Hf₂Rh₃RuZr₂ (No. 8) by AM05 (remark: doubtful: it includes the strain energy of another functional's geometry) -> formation energy from the elements -0.76 eV per atom
IrMo₅ (No. 38) by r2SCAN meta-GGA (remark: doubtful: it includes the strain energy of another functional's geometry) -> formation energy from the elements 0.21 eV per atom
Au₃Ni₂Y₃ (No. 189) by MACE-MPA-0 (machine-learned potential) -> formation energy from the elements -0.69 eV per atom
CdI₃Li (No. 12) by r2SCAN+D3(BJ) -> formation energy from the elements -1.17 eV per atom
Se₃SnTeTi (No. 8) by rev-vdW-DF2 -> formation energy from the elements -0.62 eV per atom
Cu₅Hg (No. 38) by DFT-LDA (remark: doubtful: it relaxed to a cell whose proportions differ from the given one's by over 8%) -> formation energy from the elements -0.01 eV per atom
Ce2HfO6 (P-3m1) by r2SCAN+rVV10 -> formation energy from the elements -3.82 eV per atom
CuInSi2O6 (R3) by TM (remark: doubtful: it includes the strain energy of another functional's geometry) -> formation energy from the elements -2.08 eV per atom
TaCoNiGa (P-42m) by r2SCAN meta-GGA (remark: doubtful: it includes the strain energy of another functional's geometry) -> formation energy from the elements -0.34 eV per atom
TaW3Se8 (Imm2) by r2SCAN+rVV10 (remark: doubtful: it includes the strain energy of another functional's geometry) -> formation energy from the elements -0.68 eV per atom
As₂Na₂OSc₂ (No. 139) by rev-vdW-DF2 -> formation energy from the elements -1.57 eV per atom
SeSnTe₅Zn₅ (No. 8) by DFT (PBEsol) -> formation energy from the elements -0.26 eV per atom
As₅B₃In₄N₂ (No. 160) by PET-OMat-S (machine-learned potential) -> formation energy from the elements 0.24 eV per atom
Li8SF6 (R-3) by DFT (PBEsol) -> formation energy from the elements -2.55 eV per atom
Ba₂Fe₂H₂OSe₂ (No. 139) by DFT (PBEsol) -> formation energy from the elements -0.88 eV per atom
Ti5Mo3C2N2 (C2) by r2SCAN meta-GGA -> formation energy from the elements -0.82 eV per atom
C₃H₅Br₅NNb (No. 33) by HSE06+D3(BJ) -> formation energy from the elements -0.52 eV per atom
N₃NbTiV (No. 156) by DFT (PBEsol) -> formation energy from the elements -1.40 eV per atom
Zr6CSb (R-3) by HSE06 hybrid DFT -> formation energy from the elements -0.51 eV per atom
Mo3Ta5 (P4/mmm) by DFT-LDA -> formation energy from the elements -0.16 eV per atom
LuInS3 (Cmc21) by DFT-LDA -> formation energy from the elements -1.37 eV per atom
ZrCu2Sn (P63/mmc) by PET-OMat-S (machine-learned potential) -> formation energy from the elements -0.27 eV per atom
Cd₃Mg₂S₅ (No. 119) by HSE06 hybrid DFT -> formation energy from the elements -1.06 eV per atom
H₆Mg₂Pb (No. 162) by RPA@r2SCAN -> formation energy from the elements 0.04 eV per atom